## VSiCSn (P3m1, No. 156)
GGA-PBEsol results
remark: doubtful: it includes the strain energy of another functional's geometry
ΔEf: 0.74 eV/atom

## KBiSn2O6 (Fm-3m, No. 225)
MACE-MPA-0 (machine-learned potential) results
ΔEf: -1.53 eV/atom

## Zr2SSe3 (P3m1, No. 156)
PBE+D3(BJ) results
ΔEf: -1.27 eV/atom

## SiAs2O7 (P6_3/m, No. 176)
GGA-PBE results
ΔEf: -1.53 eV/atom

## In3Ga3NSb5 (Cm, No. 8)
PET-OMAD-S (machine-learned potential) results
ΔEf: -0.01 eV/atom

## GeTiO3 (Amm2, No. 38)
DFT-LDA results
ΔEf: -2.60 eV/atom

## Cd3HgS2Se2 (Pmm2, No. 25)
PET-OMat-S (machine-learned potential) results
ΔEf: -0.51 eV/atom

## ErNiAs (P6_3/mmc, No. 194)
GGA-PBE results
ΔEf: -1.05 eV/atom

## Au4NiIn2Sn (Pmm2, No. 25)
GGA-PBE results
remark: doubtful: it includes the strain energy of another functional's geometry
ΔEf: -0.02 eV/atom

## Sn3ZnO4 (P-1, No. 2)
r2SCAN+D3(BJ)-ATM results
ΔEf: -1.34 eV/atom

## GaBi5 (P-62m, No. 189)
GGA-PBE results
ΔEf: 0.12 eV/atom

## MnFe2Ni5 (C222, No. 21)
GGA-PBEsol results
ΔEf: -0.01 eV/atom